Simulation summary

When the aqueous conversion of [In(C5H7O2)(H2O)4]²⁺ (octahedral, singlet, ligand bound by 2 carbonyl O) to [In(C5H7O2)(H2O)5]²⁺ (pentagonal bipyramidal, singlet, ligand bound by 2 carbonyl O) (balanced by liquid water; ligand, in any protonation state: acetylacetonate) is calculated with ωB97M-V/SMD//B3LYP-D4 with 12 explicit outer waters and a learned potential's vibrations (remark: not checked against measurements; unsure by about 10 kJ/mol), the standard Gibbs energy change at 25 °C is 24.0 kJ mol⁻¹.